First-principles data

At the LDA level, the point defect Ga_Al (site 1 of 2) in D022 vanadium trialuminide [I4/mmm] (1 in 27) shows a density of states N(E) averaged over approximately EF ± 0.4 eV of 0.306 states/eV per atom.
At the LDA level, Co₂Ni₃Al₃ [Amm2] shows a density of states N(E) averaged over approximately EF ± 0.4 eV of 0.776 states/eV per atom, a DOS spin polarization near EF of -31.62 % and a largest local magnetic moment (spin contribution) of 0.673 μ_B.
According to r2SCAN+SOC, the point defect La_Ca (site 2 of 3) in SrCa₆Mg₂ [P4/mmm] (1 in 24) has a density of states N(E) averaged over approximately EF ± 0.4 eV of 1.059 states/eV per atom.
At the revTPSS level, V3S4 [P63/m] shows a density of states N(E) averaged over approximately EF ± 0.4 eV of 0.553 states/eV per atom.